Computed values

Crystal & Symmetry & System & Method & Remark & Result \\
\hline
amorphous In-Ga-O with In:Ga = 2:1 & - & In atom (neighbours O at 2.11, 2.13, 2.15, 2.24, 2.25 and 2.39 Å; nearest metal In at 3.35 Å; 3.11 Å from the defect) at interstitial H (charge +1; as a hydroxyl; nearest metals Ga at 2.4 Å, In at 2.6 Å, Ga at 2.9 Å, In at 2.9 Å and In at 3.1 Å) & HSE06 ΔSCF on r2SCAN geometries & not checked against measurements; a learned potential made the glass; without the cell's charged background, about 0.2 eV higher per unit of positive charge & core-level In 3d binding-energy shift (relative to its element's mean in the defect-free film) 0.38 eV \\
gaseous Sb(OH)2 & - & name: dihydroxoantimony & binary-encounter-Bethe (BEB) theory on G0W0 levels//ωB97X-D3(BJ) & this method missed its lab check & peak total electron-impact ionization cross section 8.51 Å² \\
2H-WS2 (P63/mmc) with Sb on 2.08% of the S sites (7.7×10²⁰ cm⁻³) & - & bulk layered crystal, periodic array of neutral dopants, at the undoped r2SCAN+rVV10 lattice, no spin-orbit coupling & HSE06 on r2SCAN+rVV10 geometries & this method missed its lab check & optical effective mass (undoped host with as many holes in rigid bands) 0.740 m_e; unscreened plasma energy (undoped host with as many holes in rigid bands) 1.19 eV \\
zinc-blende AlAs & - & Si-O pair (Si$_{\mathrm{Al}}$–O$_{\mathrm{As}}$), most stable geometry for each charge state & HSE06 & the pair may not be bound; not checked against measurements & transition level above valence band (+2/+1) 0.32 eV; pressure coefficient of the transition level's height above the valence band (+2/+1) -107 meV/GPa; pressure coefficient of the transition level's depth below the conduction band (+2/+1) 87 meV/GPa \\
SrF2 & Fm-3m & fluorite-type structure, in shear on (111) along [11-2], other stresses relaxed & RPBE & not checked against measurements; in r2SCAN an instability sets in before the peak & engineering shear strain at the peak stress 23.2 % \\
clean (111) surface of Cu$_2$O & - & surface Cu atom (bonded to O, and to Cl of the adsorbate; 0.7 Å below the adsorbate-free surface's top heavy atom; Cu-O 1.88 Å, Cu-adsorbate Cl 2.23 Å) beside reacted Si(nPr)Cl3 (split into C3H7Cl2Si (on Cu and O) and Cl (on Cu)), at a coverage of 0.81/nm² & PBEsol ΔSCF on r2SCAN+rVV10 geometries & its lab check passed, but had no case like this; another termination may be more stable; the surface is metastable, as it has a lower form; includes a rearrangement of the slab; other products may be lower; less sure for a transition metal in a compound & core-level Cu 2p3/2 binding-energy shift (relative to the substrate's own line) 0.39 eV \\
amorphous In-Ga-Zn oxide (In:Ga:Zn = 3:2:1) & - & Ga atom (bonded to 6 O; to 5 O without the defect; 2.46 Å from the defect) at interstitial H (charge -1; as a hydroxyl; nearest metals Zn at 2.4 Å, Ga at 2.4 Å, Ga at 2.5 Å, Ga at 2.7 Å and In at 2.9 Å) & r2SCAN & such values missed their lab check; a learned potential made the glass; metals trap two of the electrons, and in HSE06 such forms are almost never as stable as charge +1; includes a lasting rearrangement of the glass & quadrupole coupling C_Q of ⁷¹Ga 4.1 MHz; field-gradient asymmetry η 0.09 \\
InGaZnO$_4$ in the amorphous state & - & O atom (bonded to 1 In, 1 Ga and 1 Zn; 2.80 Å from the defect) at an O vacancy with one H 2.6 Å away (charge -1; as H on metal; the missing O was bonded to 1 In, 1 Ga and 1 Zn; the metals nearest to the vacant site are In at 1.5 Å, Ga at 1.6 Å, Ga at 2.6 Å, Ga at 3.5 Å and Ga at 3.6 Å) & HSE06 on r2SCAN geometries & such values missed their lab check; a learned potential made the glass; the structure isn't a minimum in HSE06; metals trap two of the electrons, and in HSE06 such forms are almost never as stable as charge +1; the sign means little, as η is near 1 & quadrupole coupling C_Q of ¹⁷O -4.24 MHz \\
short-circuited TiN(111)/AlN(0001)/TiN(111) capacitor with a wurtzite film and Ti-terminated electrodes & - & 8 cation planes thick, rock-salt TiN strained to fit the film, abrupt single-domain model, with 1 N added for each outermost cation at its top interface, at the bottom electrode & r2SCAN+rVV10 & this method missed its lab check; an electrode reconstructed; includes any change in the interface's bonding & change in the electron barrier on polarization switching (pointing away from the electrode minus toward it) -0.45 eV; effective screening length -0.015 Å \\
m-ZrO$_2$ & - & Zr-site Bi, charge 0, spin 1/2, about C1 symmetry, nucleus: O with 3 Zr at 2.16 to 2.24 Å and 1 Bi at 2.27 Å, 2.27 Å from the atom with the most spin & DD-PBE0 on HSE06 geometries & this charge is never the stable one & isotropic ¹⁷O hyperfine coupling a -55.3 MHz; axial ¹⁷O hyperfine coupling b (A∥ = a + 2b) -22.6 MHz; quadrupole coupling eQVzz/h of ¹⁷O -2.50 MHz; net spin on the atom (in its Voronoi cell) 0.137 electrons \\
aqueous-phase deprotonation [La(C$_6$H$_5$O$_2$)(H$_2$O)$_7$]²⁺ → [La(C$_6$H$_4$O$_2$)(H$_2$O)$_6$]⁺ + H⁺ + H$_2$O & - & ligand, in any protonation state: catecholate & ωB97M-V/SMD//B3LYP-D4 with 12 explicit outer waters & this method missed its lab check; the method's mean absolute error on like measurements is 1.6 log units & pKa at 25 °C 4.1; standard Gibbs energy of reaction at 25 °C 23.7 kJ/mol \\
Sb adatom on bare WC(0001), W-terminated & - & - & RPBE & not checked against measurements & adsorption energy from the free atom (negative if bound) -3.848 eV \\
F on an O dangling-bond site (one Si backbond) near the interface of a-SiO$_2$ on a MoS$_2$ monolayer & - & z = 1.5 Å into amorphous SiO$_2$, with z = 0 at interface 1 & HISS & one site in one model; not checked against measurements & passivation reaction energy (negative if exothermic) exchanging atoms with F2 molecules and O2 molecules (Fermi level at mid-gap of monolayer MoS2) -2.98 eV \\
Cu & Fm$\bar{3}$m, #225 & cleavage through a sheet of Pd on Cu sites in the (100) plane, Pd areal density 3.92 nm⁻², i.e. 1 per 4 in-plane primitive cells, uncharged cell, interlayer spacing 1.79 Å at the cut & r2SCAN & not checked against measurements & relaxed work of separation (both faces together) 3.42 J/m² \\
hydroxylated α-Al$_2$O$_3$(0001) surface with 15.3 bridging OH groups per nm² & - & C atom (in a molecule with no bond to the surface; bonded to 3 H and N; one of 6 alike) of intact adsorbed SiH(NMe2)3, at a coverage of 0.73/nm² & r2SCAN on r2SCAN+rVV10 geometries & - & Bader charge of C (ground state) 0.34 e; Bader charge of C (with the core hole, counting its charge) -0.79 e; adsorbate's gain of Bader electrons with the core hole (which overstates the charge transfer) 0.07; range of the initial-state C 1s shifts over the like atoms (highest less lowest) 0.26 eV \\
Sc in place of one Rh atom 0.7 Å below the stepped Rh(211) surface & - & - & rev-vdW-DF2 & this method missed its lab check on pure metals & substitution energy (Sc taken from solid Sc, Rh returned to solid Rh) -2.85 eV; segregation energy (from the like site 4.5 Å deep, negative if this site is favored) -0.95 eV \\
amorphous HfO$_2$ with 6.7 OH groups/nm² & - & C atom (in C9H21O3Ti; bonded to H, O and 2 C; one of 3 alike) of the adsorbed product of the step O-H* + Ti(OiPr)4 → O-Ti(OiPr)3* + iPrOH, at a coverage of 0.84/nm² & HSE06 ΔSCF on r2SCAN+rVV10 geometries & its lab check passed, but had no case like this; one small patch, and a learned potential made the glass; the product may have lower forms & core-level C 1s binding energy (from the vacuum level of the adsorbate-free surface, calibrated to one measured line) 290.83 eV \\
the aqueous cleavage of the Si-O bond of Si(CH3)(OH)2-OSiH3 (a cluster model of a low-k organosilicate) by HF2⁻ & - & 4 further explicit waters, etchant at 1 mol/L, associative path & ωB97M-V/SMD//B3LYP-D4 & this method missed its lab check & Gibbs energy of the reactant complex relative to the separated reactants (25 °C) 13.1 kJ/mol; Gibbs energy of the first transition state relative to the separated reactants (Si-F forms, 25 °C) 51.6 kJ/mol; Gibbs energy of the intermediate relative to the separated reactants (adduct, 25 °C) 48.0 kJ/mol; Gibbs energy of the second transition state relative to the separated reactants (Si-O breaks and H transfer, 25 °C) 57.3 kJ/mol; Gibbs energy of the product complex relative to the separated reactants (25 °C) 19.6 kJ/mol \\
IrAl & Pm$\bar{3}$m, #221 & Nb diffusion via vacancies, Ir-site substitutional–vacancy pair, vacancy also on the Ir site & PBEsol on r2SCAN geometries & not checked against measurements & solute-vacancy binding energy (positive if they attract) -0.06 eV \\
($\bar{1}$11)-oriented HfF$_4$ surface & - & reaction Hf* + 4 F* + 4 Al(CH3)3(g) → Hf vacancy + Hf(CH3)4(g) + 4 AlF(CH3)2(g) at a top Hf atom (originally bonded to 6 F), 1.78 nm² surface cell & HSE06-D3(BJ)//r2SCAN+rVV10 & r2SCAN+rVV10 missed its lab check on which materials etch & overall reaction energy per atom removed 3.98 eV \\
a single Zr adatom at a B step (with a triangular microfacet) of Ru(0001) & - & - & r2SCAN+rVV10 & this method missed its lab check on barriers; the program warned about an electronic state; the slab's magnetism may be an artefact & barrier for descending the step by a hop, from its upper edge 0.976 eV; Ehrlich-Schwoebel barrier by a hop (descent saddle less terrace saddle) 0.877 eV; barrier for descending the step by exchange, from its upper edge 0.671 eV; Ehrlich-Schwoebel barrier by exchange (descent saddle less terrace saddle) 0.572 eV \\
the aqueous cleavage of the Si-O bond of SiF3-OSi(OH)F2 (a cluster model of SiO2) by HF with H3O⁺ & - & 3 further explicit waters, etchant at 1 mol/L, its parts already together, associative path & PBE0-D3(BJ)/SMD//B3LYP-D4 & this method missed its lab check & Gibbs energy of the fourth transition state relative to the separated reactants (Si-O breaks, 25 °C) 42.5 kJ/mol \\
cubic GaP & - & vacancy-Mg pair (V$_{\mathrm{P}}$–Mg$_{\mathrm{Ga}}$), charge +1, spin 1/2, about C3v symmetry, nucleus: P with 3 Ga at 2.32 to 2.35 Å and 1 Mg at 2.46 Å, 4.65 Å from the atom with the most spin, mean of 3 alike & HSE06 & this charge is never the stable one; the isotropic part lacks core polarization & principal ³¹P hyperfine value (smallest in size) 0.18 MHz; principal ³¹P hyperfine value (middle in size) 0.48 MHz; principal ³¹P hyperfine value (largest in size) 12.7 MHz \\
NH$_3$-assisted hydrolysis of the B-O bond in B(OH)F-OSi(OH)$_3$ (a borosilicate glass cluster model) in aqueous solution & - & explicit solvation by 3 further H2O, 1 mol dm⁻³ etchant, by an associative mechanism & r2SCAN-D4/SMD//B3LYP-D4 & this method missed its lab check & Gibbs energy of the reactant complex relative to the separated reactants (25 °C) 5.5 kJ/mol; Gibbs energy of the first transition state relative to the separated reactants (B-O forms, 25 °C) 12.7 kJ/mol; Gibbs energy of the first intermediate relative to the separated reactants (adduct, 25 °C) -8.4 kJ/mol; Gibbs energy of the second intermediate relative to the separated reactants (adduct, 25 °C) -37.8 kJ/mol; Gibbs energy of the third transition state relative to the separated reactants (B-O breaks, 25 °C) 10.4 kJ/mol; Gibbs energy of the product complex relative to the separated reactants (25 °C) -14.6 kJ/mol \\